[r2SCAN meta-GGA] elpasolite Cs2NaBiF6(100) surface (Fm-3m, #225), terminated by half a layer of Cs2F2 over NaBiF4: outer atoms move out from slab middle (F) = 0.04 Å, outer atoms move out from slab middle (Cs) = -0.13 Å
[r2SCAN meta-GGA] Ti2Ga3 intermetallic (P4/m, #83), (121) slab, terminated by Ti2Ga3 over Ti2Ga3: outer atoms move out from slab middle (Ti) = -0.13 Å
[r2SCAN meta-GGA] YB2C2(101) surface (P4/mbm, #127), terminated by half a layer of Y over BC: outer atoms move out from slab middle (Y) = -0.19 Å
[r2SCAN+rVV10] C6H8KN5O2(100) surface (C2/c, #15), terminated by H over H and H: outer atoms move out from slab middle (H) = 0.07 Å
[r2SCAN meta-GGA] LaAsO(011) surface (P21/m, #11), terminated by As over O: outer atoms move out from slab middle (As) = -0.18 Å
[r2SCAN meta-GGA] NaMg(SO4)F (C2/c), (110) surface, ending in O over NaSO: outer atoms move out from slab middle (O) = -0.22 Å
[r2SCAN meta-GGA] CaRhIn intermetallic (Pnma, #62), (101) slab, terminated by CaRh over Ca: outer atoms move out from slab middle (Rh) = -0.19 Å, outer atoms move out from slab middle (Ca) = 0.01 Å
[r2SCAN meta-GGA] Ba3AlO4F(011) surface (Pnma, #62), terminated by F over Ba: outer atoms move out from slab middle (F) = -0.18 Å
[r2SCAN meta-GGA] Ca3Zn4Si4 (Immm), (100) surface, ending in Ca3Zn4Si4 over Ca3Zn4Si4: outer atoms move out from slab middle (Ca) = -0.05 Å, outer atoms move out from slab middle (Zn) = -0.04 Å
[r2SCAN meta-GGA] Sr2PdO3 (Immm), (110) surface, ending in half a plane of O over Sr2PdO2: outer atoms move out from slab middle (O) = -0.35 Å
[r2SCAN meta-GGA] SrSiN2(100) surface (P21/c, #14), terminated by Sr over 2 N: outer atoms move out from slab middle (Sr) = -0.17 Å
[r2SCAN meta-GGA] W2B (I4/mcm), (101) surface, ending in W over B: outer atoms move out from slab middle (W) = -0.20 Å
[r2SCAN+rVV10] AgCSO3F3(0001) surface (R-3, #148), terminated by 3 F over C: outer atoms move out from slab middle (F) = 0.01 Å
[r2SCAN meta-GGA] FeGaAl intermetallic (Pmmm, #47), (001) slab, terminated by half a layer of Al over FeGa: outer atoms move out from slab middle (Al) = 0.13 Å
[r2SCAN meta-GGA] CsCl-type PbS(211) surface, terminated by PbS over PbS: outer atoms move out from slab middle (S) = -0.06 Å, outer atoms move out from slab middle (Pb) = -0.27 Å
[r2SCAN meta-GGA] Y3Pt2Si2 (Cmcm), (010) surface, ending in 2 Y (out of Y2Pt) over Pt (out of Y2Pt) and 2 Si: outer atoms move out from slab middle (Y) = -0.28 Å
[r2SCAN+rVV10] AgIn5Te8 (silver indium telluride) (P-42m, #111), (001) slab, terminated by half a layer of Ag over 2 Te: outer atoms move out from slab middle (Ag) = -1.28 Å
[r2SCAN meta-GGA] LaPt4In intermetallic (F-43m, #216), (110) slab, terminated by half a layer of Pt over LaPt2In: outer atoms move out from slab middle (Pt) = -0.18 Å
[r2SCAN meta-GGA] Y2MnS4 (yttrium manganese sulfide) (Cmc21, #36), (130) slab, terminated by S over Y and S: outer atoms move out from slab middle (S) = 0.14 Å
[r2SCAN+U] NiSeO4 (Cmcm), (112) surface, ending in O over O: outer atoms move out from slab middle (O) = 0.11 Å
[r2SCAN meta-GGA] CaNiPt intermetallic (Imma, #74), (110) slab, terminated by half a layer of Ca over NiPt: outer atoms move out from slab middle (Ca) = -0.04 Å
[r2SCAN meta-GGA] HfCo2Si2 (I4/mmm), (101) surface, ending in Si over Co: outer atoms move out from slab middle (Si) = 0.01 Å
[r2SCAN+U] Cs3MnF7 (P4/mbm), (100) surface, ending in Cs over F: outer atoms move out from slab middle (Cs) = -0.09 Å
[r2SCAN meta-GGA] Mg2TiO4 (magnesium titanium oxide) (P4122, #91), (110) slab, terminated by half a layer of Mg over MgTiO3: outer atoms move out from slab middle (Mg) = -0.87 Å
[r2SCAN meta-GGA] BaVO2(PO4) (P21/c), (10-2) surface, ending in O over O: outer atoms move out from slab middle (O) = -0.03 Å
[r2SCAN meta-GGA] Na3NiH5 (sodium nickel hydride) (Cmcm, #63), (110) slab, terminated by H over Na: outer atoms move out from slab middle (H) = -0.15 Å
[r2SCAN meta-GGA] Sr14Al8Ge3 (strontium aluminum germanide) (R-3, #148), (0001) slab, terminated by half a layer of Sr over Al: outer atoms move out from slab middle (Sr) = -0.21 Å
[r2SCAN meta-GGA] Zn2VO3(PO4) (Cm, #8), (010) slab, terminated by Zn over O: outer atoms move out from slab middle (Zn) = -0.35 Å
[r2SCAN+U] CaCo2F6 (calcium cobalt fluoride) (P-31m, #162), (11-20) slab, terminated by 2 F over F: outer atoms move out from slab middle (F) = -0.11 Å
[r2SCAN meta-GGA] Ba3SrNb2O9 (barium strontium niobium oxide) (P-3m1, #164), (01-11) slab, terminated by half a layer of BaO over Ba: outer atoms move out from slab middle (Ba) = -0.33 Å, outer atoms move out from slab middle (O) = -0.23 Å
[r2SCAN meta-GGA] CaY5Se6 (calcium yttrium selenide) (C2/m, #12), (131) slab, terminated by CaY5Se6 over CaY5Se6: outer atoms move out from slab middle (Y) = -0.22 Å, outer atoms move out from slab middle (Ca) = -0.04 Å
[r2SCAN meta-GGA] FeCu2Al7 (P4/mnc), (101) surface, ending in CuAl over Al: outer atoms move out from slab middle (Al) = -0.42 Å, outer atoms move out from slab middle (Cu) = -0.18 Å